We ran r2SCAN on Nb4Cu3 in Cmmm and found that its lattice parameter along the a axis is 4.947 Å, its unit-cell edge length b is 8.561 Å and its lattice constant c is 5.024 Å.
We ran r2SCAN on Se substituting for S (site 1 of 3) in Cu2GeS3 in Fdd2 (1 in 12) and found that its lattice parameter along the a axis is 7.501 Å, its unit-cell edge length b is 22.51 Å, its lattice constant c is 10.53 Å, its mean dopant–neighbour distance over the 4 closest atoms is 2.381 Å and its change in average atomic volume is 1.433 %.
We ran HSE06 on Mn substituting for Ga in GaN in P42/mnm (1 in 16) and found that its lattice parameter along the a axis is 5.471 Å, its lattice constant c is 3.191 Å, its mean dopant–neighbour distance over the 4 closest atoms is 1.974 Å and its change in average atomic volume is 0.358 %.
We ran r2SCAN on tetragonal VW2Ge3Si3 in I4mm and found that its lattice parameter along the a axis is 3.242 Å and its lattice constant c is 23.96 Å.
We ran r2SCAN+D3(BJ) on Bi_{Hf} in rhombohedral HfTiSnS6 in R3 (1 in every 4 substituted) and found that its lattice parameter along the a axis is 6.248 Å, its lattice constant c is 17.51 Å, its mean dopant–neighbour distance over the 6 closest atoms is 2.677 Å and its change in average atomic volume is 1.085 %.
When orthorhombic In7GaP4As4 in Pmm2 is calculated with r2SCAN, the lattice parameter along the a axis is 8.411 Å, the unit-cell edge length b is 8.425 Å and the lattice constant c is 5.944 Å.
When Ta_{V} (site 1 of 3) in triclinic TiV3O8 in P1 (1 in every 9 substituted) is calculated with r2SCAN, the lattice parameter along the a axis is 3.723 Å, the unit-cell edge length b is 6.331 Å, the lattice constant c is 6.488 Å, the mean dopant–neighbour distance over the 6 closest atoms is 1.984 Å and the change in average atomic volume is 2.146 %.
When Mo_{W} in monoclinic TaWV2C4 in P2/m (1 in every 4 substituted) is calculated with r2SCAN, the lattice parameter along the a axis is 5.228 Å, the unit-cell edge length b is 3.047 Å, the lattice constant c is 5.260 Å, the mean dopant–neighbour distance over the 6 closest atoms is 2.191 Å and the change in average atomic volume is 0.043 %.